DFT results

Calculations on BaTiSe3 in P63/mmc, #194 ([0001] axis strained by +2%, remaining dimensions unchanged) with vdW-DF-cx (remark: doubtful) yield a mean density of states in a window of roughly ±0.2 eV centred on E_F of 0.325 states/eV per atom.
Calculations on Ni3InSn3 in Cm, #8 (in the Ni3PdSn3 lattice) with GGA-PBEsol yield a mean density of states in a window of roughly ±0.2 eV centred on E_F of 0.420 states/eV per atom.
With r²SCAN, we obtain for YNbCN in P-6m2 a mean density of states in a window of roughly ±0.2 eV centred on E_F of 0.374 states/eV per atom.
With vdW-DF-cx, we obtain for W2CoNi2Si4 in P3m1, #156 a mean density of states in a window of roughly ±0.2 eV centred on E_F of 0.331 states/eV per atom.
With OFR2, we obtain for BaSrFe2O6 in P4/mmm (+6.75% shear strain between [001] and [100]) a mean density of states in a window of roughly ±0.2 eV centred on E_F of 0.219 states/eV per atom and a maximum atom-resolved spin moment of 2.994 Bohr magnetons.
Calculations on HfTi2N in Cmmm, #65 with BLYP yield a mean density of states in a window of roughly ±0.2 eV centred on E_F of 0.475 states/eV per atom and an average v_F of 3.409 10⁵ m/s.
Calculations on Ta2V4FeIr in Pm (+1% uniaxial strain along [010], other dimensions held) with optPBE-vdW yield a mean density of states in a window of roughly ±0.2 eV centred on E_F of 0.725 states/eV per atom.
Calculations on Hf2Si2CGe3 in Cmm2, #35 with r²SCAN yield a mean density of states in a window of roughly ±0.2 eV centred on E_F of 0.334 states/eV per atom.